Computed values

hydrolysis of the Si–Si bond in the SiGe cluster model SiH$_2$(OH)-Si(SiH$_3$)(GeH$_3$)$_2$ in aqueous solution, 3 additional explicit water molecules, pure water, associative pathway, not the lowest one found | ωB97M-V/SMD//B3LYP-D4 (remark: this method missed its lab check) | ΔG‡(25 °C, largest rise from reactants or any earlier minimum) 88.3 kJ/mol